Computed values

## SeTeTi<sub>3</sub> (space group Cmcm)
HSE06+D3(BJ) results
incompressibility: 76 GPa

## BGa3Al4N8 (space group P3m1)
DFT (PBEsol) results
incompressibility: 205 GPa